{"compound": "OH/H-terminated AlN(10-10) (one OH on each surface Al, one H on each surface N)", "system": "band of the antisymmetric Si-C stretch of CH3 bonded to Si (mixed with the rock of CH3 bonded to Si; 2 modes per cell) at the reacting site after the step O-H* + SiMe3(NMe2) → O-SiMe3* + HNMe2, A_cell = 0.9 nm²", "method": "r²SCAN+rVV10", "remark": "the product may have lower forms", "minimum harmonic wavenumber among the band's modes [cm^-1]": 668, "highest harmonic normal-mode frequency within the band [cm^-1]": 688}
{"compound": "bare ruthenium (0001) substrate", "system": "band of the skeletal bend at N bonded to two C, Ru and Ta (mixed with the Ta-N stretch of N bonded to two C, Ru and Ta; rock of CH3 bonded to N; the higher in wavenumber of 2 such; 2 modes per cell) at the reacting site after the step Ta(NMe2)5 → Ta(NMe2)4* + NMe2*, A_cell = 1.0 nm²", "method": "r²SCAN+rVV10", "remark": "such values missed their lab check in r2SCAN+rVV10; the product may have lower forms", "minimum harmonic wavenumber among the band's modes [cm^-1]": 542, "highest harmonic normal-mode frequency within the band [cm^-1]": 553}
{"compound": "SiO2(101) (α-cristobalite, 4.9 single silanols/nm²)", "system": "band of the umbrella of CH3 bonded to O (3 modes per cell) at the reacting site before the step O-Hf(OMe)3* + H2S → O-Hf(OMe)2(SH)* + MeOH (earlier: Hf(OMe)4 monomer binds at O-H and loses OMe as MeOH), A_cell = 1.6 nm²", "method": "r²SCAN+rVV10", "remark": "such values missed their lab check in r2SCAN+rVV10", "minimum harmonic wavenumber among the band's modes [cm^-1]": 1466, "highest harmonic normal-mode frequency within the band [cm^-1]": 1473}
{"compound": "amorphous InGaZnO4 with 6.9 OH/nm²", "system": "band of the antisymmetric Si-Cl stretch of Cl bonded to Si (3 modes per cell) at the reacting site after the step O-H* + Si2Cl6 → O-Si(SiCl3)Cl2* + HCl (SiCl3 = trichlorosilyl), A_cell = 1.2 nm²", "method": "r²SCAN+rVV10", "remark": "such values missed their lab check in r2SCAN+rVV10; one small patch, and a learned potential made the glass; the product may have lower forms", "minimum harmonic wavenumber among the band's modes [cm^-1]": 547, "highest harmonic normal-mode frequency within the band [cm^-1]": 579}
{"compound": "clean Si(001)-(2×1) surface", "system": "band of the rock of GeH3 bonded to Si (mixed with the motion of the slab's own bonds; 2 modes per cell) at the reacting site after the step GeH4(g) → GeH3* + H* (at the two atoms of one dimer (bare Si and bare Sn)), A_cell = 2.4 nm²", "method": "r²SCAN+rVV10", "remark": "the product may have lower forms", "minimum harmonic wavenumber among the band's modes [cm^-1]": 469, "highest harmonic normal-mode frequency within the band [cm^-1]": 473}
{"compound": "(SH + H)/Ge(100)-(2×1) with one pair on every dimer and all pairs oriented alike along the row", "system": "band of the S-H stretch of weakly hydrogen-bonded SH bonded to Ge (3 modes per cell), A_cell = 1.3 nm²", "method": "r²SCAN+rVV10", "minimum harmonic wavenumber among the band's modes [cm^-1]": 2572, "highest harmonic normal-mode frequency within the band [cm^-1]": 2621}